Simulation summary

Ru substituting for Ti in AlB2-type TiB2 [P6/mmm] (1 in 8) was studied in r2SCAN+SOC, where its energy of substitution equals 3.7 eV.
Within DFT-PBEsol, a substitutional Se impurity at the S site in orthorhombic KNaS [Pnma, no. 62] (1/8 substitution) is found to have an energy of substitution of 0.1 eV.
Within DFT-HSE06, a substitutional P impurity at the S site in orthorhombic Cu₂GeS₂Te [Imm2, no. 44] (1/10 substitution) is found to have an energy of substitution of 1.6 eV.
A substitutional Ag impurity at the Pd site (10-fold site) in tetragonal ordered PdGe₀.₅Si₀.₅ [P4mm, no. 99] (1/16 substitution) was studied in DFT-r2SCAN, where its energy of substitution equals 1.9 eV.